Calculated properties

Q: What does HSE06 on r²SCAN geometries give for a Ga atom (with a share of the trapped electrons; neighbours O at 1.86, 1.89 and 1.96 Å; nearest metal In at 2.74 Å; 2.82 Å from the defect) at interstitial H (charge -1; as a hydroxyl; nearest metals Ga at 2.5 Å, Ga at 2.7 Å, In at 2.7 Å, Zn at 2.7 Å and Ga at 2.8 Å) in amorphous-phase InGaZnO4 (remark: such values missed their lab check; a learned potential made the glass; it may ionize in a larger cell; metals trap two of the electrons, and in HSE06 such forms are almost never as stable as charge +1; includes a lasting rearrangement of the glass)?
A: The ⁷¹Ga C_Q is -18.3 MHz and the EFG tensor asymmetry is 0.72.